r2SCAN+rVV10//rev-vdW-DF2 gives the reaction 5 AlH3(N(CH3)3)(g) + ZrBr4(g) → ZrAl3(s) + 2 AlHBr2(g) + 5 N(CH3)3(g) + 13/2 H2(g) (remark: this method missed its lab check, putting depositions too far uphill) an electronic contribution to the reaction energy of 0.60 eV, a reaction free energy at 200 °C with each gas at 1 bar of -4.13 eV, a reaction free energy at 300 °C with each gas at 1 bar of -5.04 eV and a reaction free energy at 400 °C with each gas at 1 bar of -5.95 eV.

ωB97M-V//ωB97X-D3(BJ) gives the gas-phase formation of Si(CH3)(OH)3 and CH4 from Si(CH3)2(OH)2 and H2O by protonolysis a ΔH_rxn at 298 K of -114.7 kJ mol⁻¹, a ΔGr at 1 bar and 100 °C of -114.3 kJ mol⁻¹, a ΔGr at 1 bar and 200 °C of -113.8 kJ mol⁻¹, a ΔGr at 1 bar and 300 °C of -113.2 kJ mol⁻¹ and a ΔGr at 1 bar and 400 °C of -112.5 kJ mol⁻¹.

DD-r2SCAN gives an As-for-O substitution in α-Al2O3 (net magnetization 0 μB (q = +3), 1 μB (q = +2), metastable geometry for q = +2) (remark: it has rearranged away from the named sites; one charge is never the lowest (negative U); such barriers missed their lab check, and real ones can be far lower) a nonradiative electron capture barrier in the Marcus approximation, charge state +3 before capture of 0.86 eV, a hole capture barrier Eb (classical, CCD, initial charge state q = +2) of 1.80 eV and an activation barrier for capture of a hole at charge +2, Marcus model of 1.55 eV.

r²SCAN gives a S-for-N substitution complexed with a Ge-for-Al substitution in AlN (defect charge of 0) a q_Bader(N) for one atom 5.6 Å from the defect center of -2.42 e.

r2SCAN+rVV10 predicts that the reaction Si-O + CH3OH → Si-OCH3 + H-O of one molecule with one Si-O bond in amorphous Zn2SiO4 network (for cleavage of one typical Si–O bond of length 1.65 Å, Si center bound to 4 O, departing O bound to 1 Si and 2 Zn, angles at O of 90° and 161° to the bond) (remark: this method missed its lab check on reaction energies; a learned potential made the glass; other bonds change too; the search is unsure in glasses with a metal; the attacked bond doesn't fully break; includes a lasting rearrangement of the glass) has a reaction energy ΔE referenced to the isolated molecule and the bare glass, negative if favorable of 1.83 eV.

r²SCAN gives an O atom (bonded to 3 In; 3.62 Å from the defect) at an O vacancy holding one H (charge +1; as H on metal; the missing O was bonded to 4 In; nearest metals In at 2.3 Å, In at 2.4 Å, In at 2.5 Å, In at 2.6 Å and In at 3.5 Å) in amorphous form of In2O3 (remark: such values missed their lab check; a learned potential made the glass) a ¹⁷O quadrupole coupling C_Q (eQV_zz/h) of 5.57 MHz and a quadrupolar asymmetry parameter ηQ of 0.52.

LAK on r2SCAN geometries predicts that an O atom (bonded to 1 Ga and 3 Zn; 2.40 Å from the defect) at two interstitial H from a split H2 (charge 0; as one H on metal and a hydroxyl; the metals nearest to either H are Zn at 1.7 Å, Zn at 1.8 Å, Ga at 2.3 Å, Zn at 2.5 Å and In at 2.7 Å) in amorphous 1:3:6 indium-gallium-zinc oxide (remark: such values missed their lab check; a learned potential made the glass) has a ¹⁷O quadrupole coupling C_Q (eQV_zz/h) of -3.01 MHz.

RPBE//r2SCAN+rVV10 predicts that the removal of one surface atom as TiF4(g) on hydroxylated, reconstructed SrO-terminated (001) surface of tetragonal SrTiO3, with OH bridging two Sr and lattice OH, after adsorbing 6.6 HF per nm² (1.21 nm² supercell) (remark: not checked against measurements; a rebuilt layer, which a real surface needn't reach; an upper bound) has a minimum removal energy over the sites sampled, any ligands coming from the surface of 3.80 eV.